sodium rhenium nitride (NaReN₂) (space group P6₃/mmc), NSP calculation | r²SCAN | mean atomic volume: 10 Å³ per atom
zinc beryllium nitride (Zn₂BeN₂) (space group P6₃/mmc) | HSE | mean atomic volume: 10 Å³ per atom